AlBNP (space group No. 187) / LDA / computed smallest direct gap 0.949 eV
GeTi$_{3}$O$_{8}$ (space group No. 5) / HSE06 / computed smallest direct gap 5.242 eV
CuAu-ordered GaAlAs$_{2}$ / PBE / computed smallest direct gap 1.077 eV
2H-gallium(III) arsenide / r2SCAN / computed smallest direct gap 0.943 eV [observed: GaAs (sphalerite, F-43m): band gap = 1.43 eV (at Γ)]